Q: What does HSE06-D3(BJ) on r2SCAN+rVV10 geometries give for an antiparallel bilayer of boron phosphide in Ab Ac stacking (stacking notation starts at the bottom, capitals mark anions) (remark: not checked against measurements; sensitive to the layer spacing, which this method didn't relax)?
A: The energy relative to Ab Ba stacking is -6.18 meV per unit cell.